DFT results

compound & system & functional & energy of the doublet relative to the quartet [kJ/mol] \\
\hline
gaseous Co(SiHCl2)(acac) & acac: acetylacetonate & ωB97M-V//ωB97X-D3(BJ) & 29.7 \\